{"compound": "B4As3N", "space_group": "P-43m, cubic", "method": "GFN1-xTB (tight binding)", "mixing enthalpy with respect to F-43m BN and F-43m BAs [meV per atom]": 403.0}